First-principles data

According to HSE, Nb3V5 (space group Cmmm, orthorhombic) has a computed VBM–CBM gap of 0.0 eV.

At the r2SCAN+D3(BJ) level, a neutral missing S atom (site 6 of 8) in W2TiMoS8 (space group P3m1, trigonal) (48 atoms/cell) shows a density of states within about 0.4 eV of the Fermi energy of 0.155 states/eV per atom.

At the DFT-LDA level, the (100) facet of ZnIn2SnSb4 (space group I-42m, tetragonal) (thickness t = 6.4 Å) shows an electron affinity (EA) of 4.7 eV.

At the PET-MAD-S 1.6 (machine-learned potential) level, the (10-10) facet of Ti2TaZn6 (space group P6/mmm, hexagonal) (thickness t = 18.9 Å) shows a surface energy per unit area of 1.7 J/m².